DFT results

With r2SCAN meta-GGA, we obtain for 30° Shockley partial dislocation with an As interstitial in Si (space group Fd-3m) (Burgers vector 1/6⟨112⟩, line along ⟨110⟩, glide plane (111), core structure: glide set, with its core atoms paired along the line, one defect per 15.4 Å of line) a shortest interatomic distance to As at the core in charge state 0 of 2.29 Å, a Loewdin partial charge of the arsenic atom at the dislocation core, for overall defect charge 0 of -0.06 e, a Hirshfeld moment on the As atom at the dislocation core (q = 0) of 0.45 Bohr magnetons, a core-centre distance of the minimum-energy site, charge 0 of 1.8 Å and a percentage excess in Voronoi volume, in the pristine core, at its preferred site in charge state 0 of 4.7 %.